Calculated properties

[DFT (r2SCAN)] low-density a-InGaZnO4 (ρ = 4.75 g/cm³), Zn atom (bonded to 4 O at 1.91 to 2.08 Å), defect-free, quenched sample 6 (remark: such values missed their lab check; a learned potential made the glass): C_Q(⁶⁷Zn) = -18.8 MHz, η_Q = 0.51
[transition-state theory on ωB97M-V//r²SCAN+rVV10] amorphous SiO2 film surface with an areal OH density of 4.1/nm², reaction C6H4N3* + H2O → benzotriazole + OH* at a full inhibitor layer of benzotriazole (bound by benzotriazole + OH* → C6H4N3* + H2O; 2.1 per nm²), 1.45 nm² cell, gas at 10 Pa (remark: r2SCAN+rVV10 missed its lab check on layers' densities and losses; one patch of a glass that a learned potential made; the slab has a lower form): E_a for desorption of the gaseous product (Arrhenius, 250 °C) = 0.70 eV, log10 of the desorption rate constant of the gaseous product in s⁻¹ at 250 °C = 10.1